1. BaPtZn in Pnma, (210) surface: r2SCAN+rVV10 surface formation energy 0.77 J m-2
2. Dy5Pd2Cd in I4/mcm: DFT-r2SCAN theoretical density 9.29 g cm⁻³, energy relative to the most stable decomposition products 37 meV/atom, electronic density of states at the Fermi level N(E<sub>F</sub>) 0.94 per eV per atom
3. orthorhombic Th-Co-Sn compound ThCoSn in Pnma, No. 62: DFT-PBEsol atomic volume 20.6 Å^3/atom
4. LiRhO2 in I41/amd: DFT-HSE06 calculated VBM–CBM gap 1.06 eV